[r²SCAN] rhombohedral Sn4C3Ge in R3m, #160, neutral C_i, simulation box of 32 atoms: density of states within about 0.4 eV of the Fermi level = 0.144 states/eV per atom